Formula & Space group & Method & Remark & Energy of mixing from Lu2HfN3 and Lu2ZrN3 in the P-3m1 structure [meV/atom] \\
\hline
Lu$_{4}$HfZrN$_{6}$ & C2/m & r²SCAN+SOC & doubtful: it includes the strain energy of another functional's geometry & -0.346 \\